Simulation summary

Crystal  Symmetry  Method  Remark  Formation energy [eV/atom]
MoV2  I4/mmm  HSE06  doubtful: it includes the strain energy of another functional's geometry  -0.09
Sc2Cu2SeSTe2  C2  HSE06  -  -1.10
IrSF  P3m1  optB86b-vdW  -  -0.90
Sr2CaSb2  Cmc21  LDA  doubtful: it includes the strain energy of another functional's geometry  -1.05
ScPd2Al3  P6/mmm  HSE06  -  -0.90
Ga2CuCo  I-4m2  PBEsol  -  -0.18
VTa2CN2  Pm  r2SCAN+SOC  -  -0.90
Cu8Ir  I4/mmm  PBEsol  -  0.05
In3AlAs2Bi2  P3m1  mBEEF  -  -0.17
La2SeO5  Aem2  r2SCAN+D3(BJ)  -  -2.78
FeTe5  C2/m  HSE06  doubtful  -0.03
Sr4BaN2O2  C2/m  PBEsol  -  -1.38
Ru5Ta  Cmmm  optB88-vdW  doubtful: it includes the strain energy of another functional's geometry  -0.08
HfZnN2  P3m1  r2SCAN  -  -1.25
PdCaTe  F-43m  PET-OMat-S (machine-learned potential)  -  -1.07
RhNaSSe  R3m  PBEsol  -  -0.73